compound; space group; theory; result
PuCrBaN4; P-1, triclinic; r2SCAN shifted to the HSE06 gap; "n (λ = 589 nm, E nearly ⊥ ab) 2.67; index of refraction at 589 nm approximately perpendicular to the bc-plane 3.14; 589 nm refractive index along an indicatrix axis inclined at 8° to b 3.57"
MoMnS4; Cmm2, orthorhombic; r2SCAN+rVV10 shifted to the HSE06 gap; "RI at 589 nm (along a) 4.63; refractive index n along [010] at λ = 589 nm 3.32; nc(589 nm) 4.28"